polar orthorhombic (Pca21) ZrO2 with Ce on 12.5% of the cation sites, (001) film at +2% biaxial strain, one quasi-random Zr28Ce4O64 cell, uniform polarization reversal through the tetragonal structure by r2SCAN+rVV10 (remark: not checked against measurements) => energy offset of the reversed-polarization state from the starting state, without dopant migration 2.3 meV per formula unit, spontaneous polarization P$_{s}$ (half the switched charge along c) 40.3 μC/cm2
In-substituted polar orthorhombic ZrO$_{2}$ with In on 6.25% of cation sites and 1.56% of the O sites vacant to compensate it, ε = +2% (biaxial), (001) film, Zr$_{30}$In$_{2}$O$_{63}$ SQS supercell, uniform P reversal along the tetragonal-mediated path by DFT-PBEsol (remark: not checked against measurements; the tetragonal structure is no minimum here, so the path may pass by others) => energy offset of the reversed-polarization state from the starting state, without dopant migration 2.5 meV per formula unit, spontaneous polarization P$_{s}$ (half the switched charge along c) 43.0 μC/cm2
Y-substituted polar orthorhombic ZrO$_{2}$ with Y on 12.5% of cation sites and 3.12% of the O sites vacant to compensate it, (001) film, +2% biaxial strain, Zr$_{28}$Y$_{4}$O$_{62}$ SQS cell, homogeneous polarization switching with polar and spacer layers interchanged by DFT-r2SCAN (remark: not checked against measurements; a more distorted form of the stress-free polar phase is lower) => energy offset of the reversed-polarization state from the starting state, without dopant migration 14.3 meV per formula unit, spontaneous polarization P$_{s}$ (half the switched charge along c) 35.6 μC/cm2
Sc-substituted polar orthorhombic HfO$_{2}$ with Sc on 6.25% of cation sites and 1.56% of the O sites vacant to compensate it, (001) film, +2% biaxial strain, Hf$_{30}$Sc$_{2}$O$_{63}$ SQS cell, homogeneous polarization switching with polar and spacer layers interchanged by r2SCAN+rVV10 (remark: not checked against measurements) => energy offset of the reversed-polarization state from the starting state, without dopant migration 6.0 meV per formula unit, spontaneous polarization P$_{s}$ (half the switched charge along c) 43.1 μC/cm2
polar orthorhombic (Pca21) Hf0.5Zr0.5O2 with Pr on 6.25% of the cation sites and compensating vacancies on 1.56% of the O sites, stress-free, one quasi-random Hf15Zr15Pr2O63 cell, uniform polarization reversal with the polar and spacer layers swapping roles by DFT-r2SCAN (remark: not checked against measurements) => energy offset of the reversed-polarization state from the starting state, without dopant migration 23.4 meV per formula unit, spontaneous polarization P$_{s}$ (half the switched charge along c) 44.9 μC/cm2
Zn-substituted polar orthorhombic Hf$_{0.5}$Zr$_{0.5}$O$_{2}$ with Zn on 3.12% of cation sites and 1.56% of the O sites vacant to compensate it, Zr$_{16}$Hf$_{15}$ZnO$_{63}$ SQS (one configuration), (001) film strained biaxially by -2%, collective polarization reversal, anions crossing the cation planes, Pbcm-mediated by DFT (LDA) (remark: not checked against measurements) => energy offset of the reversed-polarization state from the starting state, without dopant migration 0.7 meV per formula unit, spontaneous polarization P$_{s}$ (half the switched charge along c) 65.7 μC/cm2
Na-substituted polar orthorhombic HfO$_{2}$ with Na on 6.25% of cation sites and 4.69% of the O sites vacant to compensate it, zero stress, single Hf$_{30}$Na$_{2}$O$_{61}$ SQS, homogeneous polarization switching via the tetragonal phase by r2SCAN+rVV10 (remark: not checked against measurements; the tetragonal structure is distorted) => energy offset of the reversed-polarization state from the starting state, without dopant migration 8.4 meV per formula unit, spontaneous polarization P$_{s}$ (half the switched charge along c) 37.3 μC/cm2
Y-substituted polar orthorhombic HfO$_{2}$ with Y on 6.25% of cation sites and 1.56% of the O sites vacant to compensate it, (111) film, +2% biaxial strain, Hf$_{30}$Y$_{2}$O$_{63}$ SQS cell, homogeneous polarization switching with polar and spacer layers interchanged by DFT-r2SCAN (remark: not checked against measurements) => energy offset of the reversed-polarization state from the starting state, without dopant migration 8.0 meV per formula unit, spontaneous polarization P$_{s}$ (half the switched charge along c) 40.3 μC/cm2
Gd-substituted polar orthorhombic HfO$_{2}$ with Gd on 6.25% of cation sites and 1.56% of the O sites vacant to compensate it, Hf$_{30}$Gd$_{2}$O$_{63}$ SQS (one configuration), (001) film strained biaxially by -3%, collective polarization reversal, anions crossing the cation planes, Pbcm-mediated by DFT-PBEsol (remark: not checked against measurements) => energy offset of the reversed-polarization state from the starting state, without dopant migration 2.6 meV per formula unit, spontaneous polarization P$_{s}$ (half the switched charge along c) 66.1 μC/cm2
polar orthorhombic (Pca21) Hf0.25Zr0.75O2 with Ti on 3.12% of the cation sites, stress-free, one quasi-random Zr24Hf7TiO64 cell, uniform polarization reversal with the polar and spacer layers swapping roles by DFT (LDA) (remark: not checked against measurements) => energy offset of the reversed-polarization state from the starting state, without dopant migration 0.8 meV per formula unit, spontaneous polarization P$_{s}$ (half the switched charge along c) 56.8 μC/cm2